Simulation summary

Formula, Space group, Case, Method, Remark, Total magnetic moment per atom [Bohr magnetons per atom]
Mg7MnAs4, P-42m, at 1 GPa, r2SCAN, -, 0.3
VMoCl₆, "P3̄1m, no. 162", -, r2SCAN, -, 0.6
La₂CoAlO₆, "P4/mmm, no. 123", -, AM05, "doubtful: the k-mesh, or the interpolation on it, may be too coarse", 0.0
Mn₄FeGaO₇, "P6₃/mmc, no. 194", -, r2SCAN, -, 0.0
HfNbTi₂O₈, "P422, no. 89", -, PBEsol, -, 0.1
Fe₂PtCo₉, "P4/mmm, no. 123", -, LDA, doubtful, 1.4
DyCeFe2Si2, P4mm, -, PBEsol, -, 0.8
Mg3FeSi2O8, Pmc21, +0.75% uniaxial strain along [010], r2SCAN, -, 0.3
NaMnVF₆, "P4₂nm, no. 102", +0.5% biaxial strain in the (001) plane, PBEsol, -, 0.8
PbRuSe4, Cmmm, -, HSE06, -, 0.0
thiospinel Sc₂MnS₄, -, +0.8% uniaxial strain along [001], PBE, -, 0.7
FeCo₂Pd, "P4/mmm, no. 123", -, LDA, -, 1.5
Sr4LaV5O15, C2/m, -, r2SCAN, -, 0.2
Li₄Ti₃Mn₅O₁₆, "Cm, no. 8", -, r2SCAN, -, 0.7
Na₂MgMn₃O₈, "R3̄m, no. 166", -, r2SCAN, -, 0.6
ScTi₄Fe₅Sn₅, "R3m, no. 160", -, PBE, -, 0.1
Fe₂CoPd, "Pmmm, no. 47", -0.5% biaxial strain in the (010) plane, PBEsol, -, 1.9
Fe₅Cu₃, "I4/mmm, no. 139", -, r2SCAN, -, 1.7
FeCoSb₄, "P2/m, no. 10", -, r2SCAN, -, 0.2
MnZn, "Pm3̄m, no. 221", -, r2SCAN, -, 1.9
MgAgFeF6, P321, -, PBE+U, -, 0.6
pyrolusite (MnO₂), -, "+2.4% biaxial strain in the (001) plane, other dimensions held", HSE06, -, 0.0
KRb3Ni2O4, Amm2, +2.4% biaxial strain in the (001) plane, LDA+U, -, 0.4
CrNbO₄, "I4̄m2, no. 119", +2% biaxial strain in the (001) plane, r2SCAN, -, 0.5